Computed values

compound & space group & functional & result \\
\hline
USrCsBr$_{6}$ & P$\bar{3}$1c & r2SCAN+U shifted to the HSE06 gap & long-wavelength refractive index 1.67; high-frequency relative permittivity 2.78; n at 589 nm 1.70; optical anisotropy Δn in the long-wavelength limit 0.013; birefringence at a wavelength of 589 nm 0.015; Abbe value 23 \\
BaSrHgSn & F-43m & r2SCAN shifted to the HSE06 gap & long-wavelength refractive index 6.09; high-frequency relative permittivity 37.1; n at 589 nm 2.61; direct absorption onset at α = 1 μm⁻¹ 0.70 eV; calculated excess of the optical onset over the energy gap 0.31 eV; direct absorption onset at α = 10 μm⁻¹ 0.78 eV \\
Au$_{2}$MgHF$_{11}$ & P2$_{1}$/c & r2SCAN+rVV10 shifted to the HSE06 gap & long-wavelength refractive index 1.65; high-frequency relative permittivity 2.73; n at 589 nm 1.69; optical anisotropy Δn in the long-wavelength limit 0.045; birefringence at a wavelength of 589 nm 0.045; Abbe value 26 \\
CoMgCaF$_{6}$ & P$\bar{3}$1c & r2SCAN+U shifted to the HSE06 gap & long-wavelength refractive index 1.44; high-frequency relative permittivity 2.07; n at 589 nm 1.45; optical anisotropy Δn in the long-wavelength limit 0.015; birefringence at a wavelength of 589 nm 0.016; Abbe value 92 \\
Bi$_{2}$TbO$_{4}$Cl & P4/mmm & r2SCAN shifted to the HSE06 gap & long-wavelength refractive index 2.22; high-frequency relative permittivity 4.92; n at 589 nm 2.30; optical anisotropy Δn in the long-wavelength limit 0.087; birefringence at a wavelength of 589 nm 0.081; direct absorption onset at α = 1 μm⁻¹ 2.91 eV \\
Fe6OF11 & Amm2 & r2SCAN+U shifted to the HSE06 gap & long-wavelength refractive index 1.66; high-frequency relative permittivity 2.75; n at 589 nm 1.72; optical anisotropy Δn in the long-wavelength limit 0.110; birefringence at a wavelength of 589 nm 0.220; direct absorption onset at α = 1 μm⁻¹ 2.44 eV \\
Sr3BiN & Pm-3m & r2SCAN shifted to the HSE06 gap with spin–orbit coupling & long-wavelength refractive index 3.02; high-frequency relative permittivity 9.14; n at 589 nm 3.27; direct absorption onset at α = 1 μm⁻¹ 0.75 eV; calculated excess of the optical onset over the energy gap 0.04 eV; direct absorption onset at α = 10 μm⁻¹ 1.84 eV \\
RbAg3ZrS4 & P-43m & r2SCAN+rVV10 shifted to the HSE06 gap & long-wavelength refractive index 2.18; high-frequency relative permittivity 4.74; n at 589 nm 2.29; direct absorption onset at α = 1 μm⁻¹ 3.14 eV; calculated excess of the optical onset over the energy gap 0.75 eV; direct absorption onset at α = 10 μm⁻¹ 4.07 eV \\